DFT results

Q: What does DFT (r2SCAN) give for NiTaNb2W4 (C2/m) (on the lattice of TiTaNb2W4)?
A: The mean nearest-neighbour (NN) spacing is 2.775 Å and the mean distance between the nickel site and the 8 closest atoms is 2.785 Å.

Q: What does B1WC give for NaCd2InS4 (Amm2)?
A: The photon energy at which the absorption coefficient reaches 10 μm⁻¹ is 3.284 eV, the R(589 nm) is 17.74 %, the optical constant n at 589 nm is 2.442, the imaginary part of the refractive index at 589 nm is 0.163, the optical constant n at 193 nm is 2.327 and the imaginary part of the refractive index at 193 nm is 1.322.